{"compound": "transition state for hydrolysis of the Ge-Si bond of the Ge(SiH₃)(OH)₂-SiH₃ cluster model of SiGe in water", "system": "no further explicit waters, etchant at 1 mol/L, direct path with no adduct; at this point: Ge-O forms, Ge-Si breaks and H transfer", "method": "ωB97M-V/SMD//B3LYP-D4", "Ge-Si Wiberg bond order (bond to the leaving group)": 0.24, "intrinsic atomic orbital charge on the central Ge [e]": 1.24, "intrinsic atomic orbital charge on the leaving Si [e]": -0.20, "Ge-O Wiberg bond order (forming bond)": 0.45}
{"compound": "TS1 of aqueous Ge-Si oxidation by ClO⁻ in the SiGe cluster model Ge(OH)₃-SiH₃", "system": "3 further explicit waters, etchant at 1 mol/L, multistep oxidation; at this point: Si-O forms", "method": "ωB97M-V/SMD//B3LYP-D4", "Ge-Si Wiberg bond order (bond to the leaving group)": 0.87, "intrinsic atomic orbital charge on the central Ge [e]": 1.30, "intrinsic atomic orbital charge on the leaving Si [e]": 0.45}